tetragonal Rh4BeZnAl2 [I4/mmm] by r2SCAN meta-GGA => volumetric mass density 8.88 g cm⁻³, cohesive energy of the solid 5.14 eV per atom, density of states at the Fermi level 0.246 per eV per atom
orthorhombic Sr2Mn2O5 [Ama2] by r2SCAN+U => volumetric mass density 5.07 g cm⁻³
SrCu2PdO4 [P4/mmm] by r2SCAN meta-GGA => volumetric mass density 5.88 g cm⁻³, cohesive energy of the solid 4.35 eV per atom, density of states at the Fermi level 0.189 per eV per atom
trigonal BaMg2P2 [P-3m1] by GGA-PBE => volumetric mass density 3.26 g cm⁻³, energy relative to competing phases -163 meV/atom, cohesive energy of the solid 3.34 eV per atom
AuCdSn [F-43m] by GGA-PBEsol => volumetric mass density 10.32 g cm⁻³, density of states at the Fermi level 0.30 per eV per atom
monoclinic sodium metaborate [P2_1] by r2SCAN+rVV10 => volumetric mass density 2.71 g cm⁻³, cohesive energy of the solid 5.71 eV per atom; vs lab value: NaBO2 (hexagonal, R-3c): density 2.464 g/cm³
monoclinic CsNaBe2O3 [Cm] by r2SCAN+rVV10 => volumetric mass density 3.45 g cm⁻³, energy relative to competing phases 52 meV/atom, cohesive energy of the solid 4.90 eV per atom
orthorhombic PdThS2 [Pnma] by r2SCAN meta-GGA => volumetric mass density 7.83 g cm⁻³, cohesive energy of the solid 5.57 eV per atom
cubic KSr2Tl [Fm-3m] by r2SCAN meta-GGA => volumetric mass density 4.47 g cm⁻³, energy relative to competing phases 133 meV/atom, cohesive energy of the solid 1.80 eV per atom
V2O3 [P21/m] by r2SCAN+U => volumetric mass density 3.78 g cm⁻³, energy relative to competing phases 173 meV/atom; vs lab value: V2O3 (corundum, R-3c): density 4.87 g/cm³ (given as specific gravity)
trigonal Be2VN3 [P-3m1] by r2SCAN+rVV10 => volumetric mass density 3.84 g cm⁻³, energy relative to competing phases 159 meV/atom, cohesive energy of the solid 5.54 eV per atom, density of states at the Fermi level 0.07 per eV per atom
tetragonal CsNa2BeCl5 [I4/mcm] by r2SCAN+rVV10 => volumetric mass density 2.80 g cm⁻³, energy relative to competing phases 71 meV/atom, cohesive energy of the solid 3.52 eV per atom